Simulation summary

| Formula | Symmetry | System | Functional | Result |
|---|---|---|---|---|
| BaTeO₄ | P2₁/c | neutral V_O | DFT (r2SCAN) | change in total supercell magnetisation on introducing a vacancy 0.00 Bohr magnetons |
| nickel rhodium silicide (NiRhSi₂) | Pmc2₁ | - | DFT (r2SCAN) | cell volume per atom 12.9 Å^3/atom |
| (202̄1)-oriented SrRh₆Si₃As surface | P6̄m2 | - | DFT (r2SCAN) | CO adsorption energy (r2SCAN) -2.51 eV |
| Mg-Zr-Cu compound Mg₂ZrCu | P4/mmm | - | DFT (r2SCAN) | elastic shear modulus 37 GPa; Young's modulus (Y) 94 GPa |
| α-NaVO₃ | - | - | r2SCAN+U | elastic shear modulus 21 GPa; Young's modulus (Y) 52 GPa |
| BiInTe | P-3m1 | - | hybrid DFT (HSE06) | theoretical electronic band gap 0.00 eV |
| Mg-Au compound Mg₂Au | Pnma | - | DFT (r2SCAN) | elastic shear modulus 24 GPa; Young's modulus (Y) 63 GPa |
| Zr-Co-Cu compound Zr₄CoCu | I422 | (211) facet, slab: large | BEEF-vdW, on RPBE's structures | adsorption energy ΔE_H calculated with the BEEF-vdW functional -0.98 eV |